- Mo2 Ta1(110) surface (P4/mmm, No. 123), d_slab = 9.0 Å: EAM (force field) surface energy 2.15 J/m²
- beta-SeO2 (Pmc21): r2SCAN+D3(BJ) lattice constant a 5.088 Å, lattice constant b 4.497 Å, lattice constant c 7.425 Å
- Al4 Rh1 Ru3(110) surface (P4/mmm, No. 123), d_slab = 10.5 Å: LDA work function 5.01 eV
- VNi3Se4 (P-43m): PBEsol+DMFT largest lasting moment of a d shell in the paramagnet 0.238 μB, largest instantaneous moment of a d shell 1.835 μB
- Ru5 Sc6 Sn1(001) surface (Immm, No. 71), d_slab = 13.5 Å: PET-OMat-S (machine-learned potential) surface energy 1.87 J/m²
- Sn8Ge7Si (P1), Al substituting for Ge (site 6 of 7), 1 in 14: HSE06 substitution energy -0.12 eV
- Al1 Co2 Ni1 (I4̄m2, No. 119): mBEEF net moment 0.79 μB per atom
- Pd4 Si3 Y2 Zn1 (P4̄m2, No. 115), neutral yttrium self-interstitial, supercell size: 30 atoms: HISS density of states within about 0.4 eV of the Fermi level 0.323 states/eV per atom
- Fe4 Ir1(110) surface (I4/m, No. 87), d_slab = 13.7 Å: r²SCAN (remark: doubtful: it includes the strain energy of another functional's geometry) surface energy 2.59 J/m²
- Bi2 Ca1 Mn2(010) surface (P2₁/m, No. 11), d_slab = 4.0 Å: PBEsol (remark: not the ground state) mean distance to the nearest neighbour 2.774 Å, distance between the film's outermost nuclei 2.865 Å, shortest distance between two atoms 2.574 Å
- Mn1 Pt2 Sn4 (R3̄m, No. 166): PBEsol energy of formation -0.36 eV per atom
- Al1 Bi1 Pt2 Zr2 (Fdd2, No. 43), cobalt dopant on a platinum site, 1/8 substitution: MACE-MPA-0 (machine-learned potential) substitution energy 1.40 eV